Computed values

## LaGeS (space group P4/nmm)
r²SCAN results
E_form: -1.6 eV per atom

## PtCuY2 (space group Fm-3m)
LDA results
E_form: -0.7 eV per atom

## Ga4PN2Sb (space group P-4m2)
r2SCAN+SOC results
E_form: -0.1 eV per atom

## Bi2Ti3 (space group R-3m)
OFR2 results
E_form: -0.2 eV per atom

## AlAsSiS (space group P3m1)
GAM results
remark: doubtful: it includes the strain energy of another functional's geometry
E_form: -0.1 eV per atom

## LaBaCl5 (space group C2/c)
PET-MAD-S 1.6 (machine-learned potential) results
E_form: -2.9 eV per atom

## GaSn2SbS5 (space group R3m)
LDA results
E_form: -0.5 eV per atom

## GaAu2Y3 (space group P4/mmm)
LDA results
E_form: -0.8 eV per atom

## VCu2AgSe4 (space group P-42m)
PET-OMAD-S (machine-learned potential) results
E_form: -0.4 eV per atom

## wulfenite (lead molybdenum oxide)
LAK results
remark: doubtful: it includes the strain energy of another functional's geometry
E_form: -2.2 eV per atom
expt.: formation enthalpy = -1051.9 kJ/mol (wulfenite, 298.15 K)

## GaAl3La2 (space group Pmm2)
GGA-PBEsol results
E_form: -0.5 eV per atom

## Al2LaBaGe2 (space group P-3m1)
GGA-PBEsol results
E_form: -0.6 eV per atom